crystal, space group, case, functional, remark, result, observed
CaPb2B2Se6, "C2/m, no. 12", -, HSE06, -, mean distance from the Pb site to its 9 nearest neighbours 3.456 Å, -
Mg2CuAlS4, I-42m, on the lattice of Mg2CuAlSe4, mTASK, doubtful, hole mass (harmonic mean over directions) 6.407 m_e, -
Ba2AgIn4Al3, P-4m2, -, HSE06, -, bulk modulus 46 GPa, -
Ga2MgSe3Te, "C2, no. 5", -, HSE06, -, formation energy -0.83 eV/atom, -
NbPt7, Fm-3m, -, TM, -, formation energy -0.29 eV/atom, -
SnBr2, "Pnma, no. 62", -, GW (G0W0 from r²SCAN), -, calculated band gap 3.59 eV, band gap 3.4 eV
Co4Ag, "I4/m, no. 87", under biaxial strain of +1.5% in the (001) plane, PBEsol+DMFT, -, largest lasting moment of a d shell in the paramagnet 1.018 μB; largest instantaneous moment of a d shell 1.674 μB; mass enhancement of the quasiparticles 2.846, -
Ni3Pt2CoSi6, "P4mm, no. 99", -, vdW-DF2, -, density of states within about 0.4 eV of the Fermi level 0.342 states/eV per atom, -
ScY3La2S9, "P3m1, no. 156", -, PBEsol, -, formation energy -2.03 eV/atom, -
AgZnIn2, R-3m, +1.2% biaxial strain in the (0001) plane, PBEsol, -, volume 20.3 Å³/atom, -
CuCo3WTa, "R3m, no. 160", -, r2SCAN, -, density 13.10 g/cm³; mean distance to the nearest neighbour 2.502 Å; lattice constant a 4.714 Å; lattice constant c 11.96 Å; mean distance from the W site to its 16 nearest neighbours 2.828 Å, -
Na2BeGeP2, P3m1, on the lattice of Na2BeGeAs2, r2SCAN, -, onset of strong absorption (10 per μm) 2.075 eV; reflectance at 589 nm 32.72 %; refractive index at 589 nm 3.601; extinction coefficient at 589 nm 0.489; refractive index at 193 nm 1.633; extinction coefficient at 193 nm 2.283, -